Calculated properties

Formula, Symmetry, Case, Theory, Nearest-neighbor As–C distance [Å], As–C stretching force constant for the nearest C atom [eV/Å²], 2nd to 3rd shortest As–C interatomic distance [Å], Bond-stretching force constant between arsenic and each of its 2nd to 3rd closest carbon atoms [eV/Å²], 4th shortest As–C interatomic distance [Å], As–C stretching force constant for the 4th nearest C atom [eV/Å²]
cubic carbon, Fd-3m, "arsenic at an interstitial site, q = +1, 2 unpaired spins", r2SCAN meta-GGA, 1.71, 36.2, 1.76, 30.4, 1.79, 26.5